formula  space group  functional  C_abs/V of a small sphere in water (400–700 nm) [μm²/μm³]  C_abs/V of a small sphere in water (700–1350 nm) [μm²/μm³]
Hf2FePd  P4/mmm  DFT-r2SCAN  17  6.9
Sn2PSe  R-3m  DFT-r2SCAN  8.3  5.5